1. rutile SnO2 (P42/mnm), N on O's site, net spin 2 μB at charge +3 and 1 μB at charge +2: DD-r²SCAN + one-dimensional multiphonon theory with HSE06 coupling (remark: it has rearranged away from the named sites; one charge is never the lowest (negative U); from an extrapolated curve; other routes probably dominate; depends on where the coupling is taken; such values missed their lab check badly, and real capture can be far faster) direct non-radiative multiphonon capture cross-section for electrons at 300 K, defect initially in charge state +3 5.1e-16 cm²
2. 3C-SiC (F-43m, cubic), vacancy on the C sublattice (V_C), N↑ − N↓ equivalent to 0 μB at q = +2 and 1 μB at q = +1: HISS + one-dimensional multiphonon theory with HSE06 coupling (remark: the carrier changes its orbital on the way; such values missed their lab check badly, and real capture can be far faster) direct multiphonon hole capture cross-section at 300 K, charge state +1 2.8e-23 cm²
3. baddeleyite-type HfO2, C-vacancy pair (C_O–V_O), at O sites with 4 Hf neighbors (average 2.20 Å) and 3 Hf neighbors (average 2.08 Å), spin moment 1 μB in the +1 charge state and 0 μB in the 0 charge state: HSE06 + one-dimensional multiphonon theory (remark: one charge is never the lowest (negative U); the host also self-traps holes; from an extrapolated curve; such values missed their lab check badly, and real capture can be far faster) direct multiphonon hole capture cross-section at 300 K, charge state 0 5.9e-21 cm², direct multiphonon hole capture cross-section at 150 K, charge state 0 1.2e-21 cm², direct multiphonon hole capture cross-section at 450 K, charge state 0 3e-20 cm², Cp (300 K, direct multiphonon capture, defect charge q = 0 before capture) 3.9e-14 cm³/s, thermal activation energy of σp near 300 K, hole capture by the defect in charge state 0 0.09 eV
4. anatase TiO2 (I4_1/amd, tetragonal), N replacing O (N_O), total magnetization (μB): 2 for q = +3, 1 for q = +2, metastable minimum for q = +3: r²SCAN + one-dimensional multiphonon theory with HSE06 coupling (remark: one charge is never the lowest (negative U); a lower electronic state was found; one vibration describes it poorly; other routes probably dominate; depends on where the coupling is taken; such values missed their lab check badly, and real capture can be far faster) direct non-radiative multiphonon capture cross-section for electrons at 300 K, defect initially in charge state +3 6.1e-17 cm²
5. diamond (C), Al-vacancy pair (Al_C–V_C), N↑ − N↓ equivalent to 0 μB at q = +1 and 1 μB at q = 0: HSE06 + one-dimensional multiphonon theory (remark: from an extrapolated curve; other routes probably dominate; such values missed their lab check badly, and real capture can be far faster) direct multiphonon hole capture cross-section at 300 K, charge state 0 6.6e-17 cm², direct multiphonon hole capture cross-section at 150 K, charge state 0 7.6e-17 cm², direct multiphonon hole capture cross-section at 450 K, charge state 0 7.9e-17 cm², Cp (300 K, direct multiphonon capture, defect charge q = 0 before capture) 9.8e-10 cm³/s, thermal activation energy of σp near 300 K, hole capture by the defect in charge state 0 0.00 eV
6. rutile GeO2 (P42/mnm), Ag on Ge's site, net spin 2 μB at charge -1 and 1 μB at charge -2: HSE06 + one-dimensional multiphonon theory (remark: such values missed their lab check badly, and real capture can be far faster) direct non-radiative multiphonon capture cross-section for electrons at 300 K, defect initially in charge state -1 2.1e-16 cm², direct non-radiative multiphonon capture cross-section for electrons at 150 K, defect initially in charge state -1 1e-16 cm², direct non-radiative multiphonon capture cross-section for electrons at 450 K, defect initially in charge state -1 2.7e-16 cm², nonradiative electron capture coefficient at 300 K, direct multiphonon emission, for a center initially in charge state -1 4.8e-09 cm³/s, thermal activation energy of σn near 300 K, electron capture at q = -1 0.02 eV
7. hexagonal BN, C replacing B (C_B), N↑ − N↓ equivalent to 1 μB at q = 0 and 0 μB at q = -1: HISS + one-dimensional multiphonon theory with HSE06 coupling (remark: such values missed their lab check badly, and real capture can be far faster) direct non-radiative multiphonon capture cross-section for electrons at 300 K, defect initially in charge state 0 2.8e-15 cm²
8. bixbyite In2O3 (Ia-3, cubic), Ti-vacancy pair (Ti_In–V_In), 6-fold O-coordinated In site (mean distance 2.18 Å) and 6-fold O-coordinated In site (mean distance 2.19 Å), total magnetic moment 1 μB for q = -1 and 0 μB for q = -2, metastable configuration for q = -1: HSE06 + one-dimensional multiphonon theory (remark: one charge is never the lowest (negative U); the carrier changes its orbital on the way; such values missed their lab check badly, and real capture can be far faster) direct non-radiative multiphonon capture cross-section for electrons at 300 K, defect initially in charge state -1 2.1e-17 cm², direct non-radiative multiphonon capture cross-section for electrons at 150 K, defect initially in charge state -1 1e-17 cm², direct non-radiative multiphonon capture cross-section for electrons at 450 K, defect initially in charge state -1 2.6e-17 cm², nonradiative electron capture coefficient at 300 K, direct multiphonon emission, for a center initially in charge state -1 5.2e-10 cm³/s, thermal activation energy of σn near 300 K, electron capture at q = -1 0.02 eV
9. AlN, Al antisite on the N site (Al_N), N↑ − N↓ equivalent to 1 μB at q = -1 and 0 μB at q = -2: HISS + one-dimensional multiphonon theory with HSE06 coupling (remark: other routes probably dominate; depends on where the coupling is taken; such values missed their lab check badly, and real capture can be far faster) direct non-radiative multiphonon capture cross-section for electrons at 300 K, defect initially in charge state -1 7.5e-22 cm²
10. diamond cubic Si (Fd-3m), Al on Si's site next to B on Si's site, net spin 1 μB at charge -1 and 0 μB at charge -2: HISS + one-dimensional multiphonon theory with HSE06 coupling (remark: the pair isn't bound at some charges; from an extrapolated curve; other routes probably dominate; such values missed their lab check badly, and real capture can be far faster) direct multiphonon hole capture cross-section at 300 K, charge state -2 1.1e-15 cm²
11. wurtzite GaN (P63mc), vacancy of Ga next to interstitial F, net spin 2 μB at charge 0 and 1 μB at charge -1: DD-r²SCAN + one-dimensional multiphonon theory with HSE06 coupling (remark: the same atoms are lower as another defect; the spin is unsure; the carrier changes its orbital on the way; from an extrapolated curve; such values missed their lab check badly, and real capture can be far faster) direct non-radiative multiphonon capture cross-section for electrons at 300 K, defect initially in charge state 0 1.7e-21 cm²
12. alpha-quartz SiO2, F-Mg pair (F_O–Mg_Si), N↑ − N↓ equivalent to 1 μB at q = 0 and 0 μB at q = -1: r²SCAN + one-dimensional multiphonon theory with HSE06 coupling (remark: the carrier changes its orbital on the way; from an extrapolated curve; other routes probably dominate; near or past the s-wave limit, so it only shows fast capture; such values missed their lab check badly, and real capture can be far faster) direct multiphonon hole capture cross-section at 300 K, charge state -1 1.1e-13 cm²
13. ZrHfO4 (Pc, monoclinic), vacancy-H pair (V_O–H_i), at an O site coordinated by 1 Hf and 2 Zr (mean distance 2.11 Å), magnetic moment 1 μB in charge state -2 and 0 μB in charge state -3: DD-r²SCAN + one-dimensional multiphonon theory with HSE06 coupling (remark: such values missed their lab check badly, and real capture can be far faster) direct non-radiative multiphonon capture cross-section for electrons at 300 K, defect initially in charge state -2 6.1e-19 cm²
14. beta-Si3N4 (P6_3/m, hexagonal), O-H pair (O_N–H_i), 3-fold Si-coordinated N site, mean distance 1.73 Å, total magnetic moment 1 μB for q = -1 and 0 μB for q = -2, metastable configuration for q = -2: r²SCAN + one-dimensional multiphonon theory with HSE06 coupling (remark: one charge is never the lowest (negative U); the pair isn't bound at some charges; such values missed their lab check badly, and real capture can be far faster) direct non-radiative multiphonon capture cross-section for electrons at 300 K, defect initially in charge state -1 4.2e-23 cm²
15. corundum (Al2O3), C-H pair (C_O–H_i), total magnetization (μB): 1 for q = +2, 0 for q = +1, metastable minimum for q = +2: DD-r²SCAN + one-dimensional multiphonon theory with HSE06 coupling (remark: one charge is never the lowest (negative U); such values missed their lab check badly, and real capture can be far faster) direct multiphonon hole capture cross-section at 300 K, charge state +1 2.9e-20 cm²
16. beta-Ga2O3, S replacing O (S_O), O sublattice position coordinated by 3 Ga atoms, mean separation 1.91 Å, total spin magnetization 0 μB (charge state +2), 1 μB (charge state +1): HISS + one-dimensional multiphonon theory with HSE06 coupling (remark: a lower electronic state was found; one charge is never the lowest (negative U); one vibration describes it poorly; from an extrapolated curve; other routes probably dominate; such values missed their lab check badly, and real capture can be far faster) direct non-radiative multiphonon capture cross-section for electrons at 300 K, defect initially in charge state +2 2.1e-14 cm²
17. tetragonal SrTiO3 (I4/mcm), Au on Ti's site, net spin 1 μB at charge 0 and 0 μB at charge -1: r²SCAN + one-dimensional multiphonon theory with HSE06 coupling (remark: one charge is never the lowest (negative U); depends on the cell's size; may include a distortion of the host itself; other routes probably dominate; near or past the s-wave limit, so it only shows fast capture; depends on where the coupling is taken; such values missed their lab check badly, and real capture can be far faster) direct multiphonon hole capture cross-section at 300 K, charge state -1 1.7e-14 cm²
18. GaAs, Be-vacancy pair (Be_Ga–V_Ga), total magnetization (μB): 3 for q = -1, 2 for q = -2, metastable minimum for q = -1: r²SCAN + one-dimensional multiphonon theory with HSE06 coupling (remark: the spin is unsure; the pair isn't bound at some charges; from an extrapolated curve; other routes probably dominate; such values missed their lab check badly, and real capture can be far faster) direct non-radiative multiphonon capture cross-section for electrons at 300 K, defect initially in charge state -1 2.6e-24 cm²
19. zinc-blende SiGe (F-43m), C on Si's site next to a vacancy of Ge, an ordered alloy, net spin 1 μB at charge -1 and 0 μB at charge -2: DD-r²SCAN + one-dimensional multiphonon theory with HSE06 coupling (remark: the same atoms are lower as another defect; such values missed their lab check badly, and real capture can be far faster) direct non-radiative multiphonon capture cross-section for electrons at 300 K, defect initially in charge state -1 4.6e-16 cm²
20. zircon-type ZrSiO4, Y replacing Zr (Y_Zr), N↑ − N↓ equivalent to 1 μB at q = 0 and 0 μB at q = -1: DD-r²SCAN + one-dimensional multiphonon theory with HSE06 coupling (remark: the carrier changes its orbital on the way; from an extrapolated curve; other routes probably dominate; near or past the s-wave limit, so it only shows fast capture; such values missed their lab check badly, and real capture can be far faster) direct multiphonon hole capture cross-section at 300 K, charge state -1 2.5e-13 cm²
21. diamond-cubic Ge (Fd-3m), S on Ge's site next to a vacancy of Ge, net spin 1 μB at charge -1 and 0 μB at charge -2: DD-r²SCAN + one-dimensional multiphonon theory with HSE06 coupling (remark: less sure for a partly filled level; depends on the cell's size; from an extrapolated curve; other routes probably dominate; such values missed their lab check badly, and real capture can be far faster) direct non-radiative multiphonon capture cross-section for electrons at 300 K, defect initially in charge state -1 5.9e-18 cm²
22. ZnGaInO4 (P2/m, monoclinic), W-vacancy pair (W_In–V_Ga), ordered-cation cell, In site, coordination number 6 (O), d_avg = 2.19 Å, M = 1 μB (q = +1), M = 0 μB (q = 0), metastable at q = +1: HISS + one-dimensional multiphonon theory with HSE06 coupling (remark: the same atoms are lower as another defect; from an extrapolated curve; near or past the s-wave limit, so it only shows fast capture; such values missed their lab check badly, and real capture can be far faster) direct multiphonon hole capture cross-section at 300 K, charge state 0 3.5e-14 cm²
23. wurtzite ZnO (P63mc), Cu on Zn's site next to interstitial H, net spin 1 μB at charge +1 and 0 μB at charge 0: r²SCAN + one-dimensional multiphonon theory with HSE06 coupling (remark: other routes probably dominate; depends on where the coupling is taken; such values missed their lab check badly, and real capture can be far faster) direct multiphonon hole capture cross-section at 300 K, charge state 0 8.4e-17 cm²
24. GaP, Ta replacing Ga (Ta_Ga), N↑ − N↓ equivalent to 0 μB at q = +2 and 1 μB at q = +1: HSE06 + one-dimensional multiphonon theory (remark: other routes probably dominate; such values missed their lab check badly, and real capture can be far faster) direct multiphonon hole capture cross-section at 300 K, charge state +1 6.8e-20 cm², direct multiphonon hole capture cross-section at 150 K, charge state +1 1.6e-20 cm², direct multiphonon hole capture cross-section at 450 K, charge state +1 1.4e-19 cm², Cp (300 K, direct multiphonon capture, defect charge q = +1 before capture) 9.8e-13 cm³/s, thermal activation energy of σp near 300 K, hole capture by the defect in charge state +1 0.05 eV